Simulation summary

PBEsol gives trigonal AsCaO6Sb in #149 a static relative permittivity of 10.4. LDA gives cubic GeSr2 in #225 (remark: without LO-TO splitting) a top zone-centre optical mode of 123 cm-1. HSE06 gives BaTiN2 in P4/nmm a lowest zone-center optical phonon frequency (negative if imaginary) of 81.68 cm-1. WC gives hexagonal Au3Pt in #187 an electronic density of states near the Fermi level (within about 0.2 eV) of 0.378 states/eV per atom and an avg. Fermi velocity vF of 9.003 10⁵ m/s. r²SCAN predicts that monoclinic GeMg2Pt2Si3Sr2 in #5 has a formation energy per atom of -0.69 eV atom⁻¹. HSE12 gives CaFe2Si2 in I4/mmm (+2% uniaxial strain along [100]) a magnetization M of 1.22 Bohr magnetons per atom. r²SCAN predicts that tetragonal BeHg3S4 in #121 (+0.5% (001) biaxial strain) has a calculated Eg of 0.79 eV. PBEsol gives monoclinic Br3ClKPdTl in #6 a polycrystalline shear wave velocity of 1.279 km s⁻¹ and a Debye temperature derived from elastic moduli of 133.6 K. PBEsol predicts that orthorhombic Al3Ba2Sn in #25 has a lowest zone-center optical phonon frequency (negative if imaginary) of 67.72 cm-1, an e-ph coupling constant of 0.554 and an electron mean free path λ (300 K) of 2.679 nm. PBEsol predicts that trigonal PbS3Sr2 in #164 (remark: doubtful) has a Tr(κL)/3 at 300 K of 2.147 W m⁻¹ K⁻¹, a lattice thermal conductivity κL along c at 300 K of 1.808 W m⁻¹ K⁻¹ and a mean κ_lat of the monoisotopic crystal at T = 300 K of 2.153 W m⁻¹ K⁻¹. HSE06 predicts that monoclinic AsGa2Sb5Sn2Zn2 in #5 (remark: doubtful) has a calculated direct gap Eg,dir of 0.229 eV. PBEsol gives orthorhombic BaBi2CaI2O4 in #38 (+2% (001) biaxial strain) a strain energy of 6.044 meV atom⁻¹ and a half-trace of the in-plane stress tensor (compression negative) of 2.090 GPa. rev-vdW-DF2 gives monoclinic B6Mo2Nb3W in #5 (remark: doubtful: it includes the strain energy of another functional's geometry) a formation energy per atom of -0.65 eV atom⁻¹. MS2 predicts that monoclinic BrOSr in #12 has a calculated direct gap Eg,dir of 3.660 eV. MACE-MPA-0 (machine-learned potential) predicts that monoclinic Cd3Hf2In6La in #12 (fixed LaHf2Zn3In6 cell) has a lowest zone-center optical phonon frequency (negative if imaginary) of 61.03 cm-1. HSE03 predicts that tetragonal Cl5Cs2Zn in #123 has an electronic density of states near the Fermi level (within about 0.4 eV) of 1.138 states/eV per atom and a highest Gamma-point phonon wavenumber of the calculated cell of 236.1 cm-1. PET-MAD-S 1.6+D3(BJ) (machine-learned potential) gives orthorhombic H4NaSc in #63 (remark: doubtful: it relaxed to a cell whose proportions differ from the given one's by over 8%) a cell volume per atom of 10.6 Å^3/atom. r²SCAN gives TaO in R-3m (on the lattice of VO) a mean NN distance of 2.097 Å and an average Ta-site bond length (6 nearest neighbors) of 2.097 Å. optB88-vdW gives Cs5AuO2Se in P4/mmm a cell volume per atom of 38.1 Å^3/atom. r²SCAN gives rhombohedral CoGeLa2 in #160 an electronic density of states near the Fermi level (within about 0.2 eV) of 0.884 states/eV per atom and an avg. Fermi velocity vF of 2.229 10⁵ m/s. TM gives rhombohedral AlAs4Ga4P in #160 a calculated Eg of 0.97 eV. HSE06 gives orthorhombic AlAsInP3Sb2 in #38 (remark: doubtful: it includes the strain energy of another functional's geometry) a mixing enthalpy with respect to Amm2 In3AlP3As and Amm2 Sb3AlP3As of 213.0 meV atom⁻¹. HSE06 predicts that tetragonal CaIrMnSi2 in #119 has an elastic stiffness coefficient c13 of 69.37 GPa, an elastic stiffness coefficient c33 of 214.5 GPa, an elastic stiffness coefficient c44 of 87.27 GPa, a highest spin moment of any atom of 3.703 μ_B, a VRH Poisson's ratio of 0.194 and a longitudinal sound speed in the polycrystalline material of 5.212 km s⁻¹. HSE06 gives AlB2-type ZrB2 in P6/mmm (remark: without LO-TO splitting) a top zone-centre optical mode of 798 cm-1.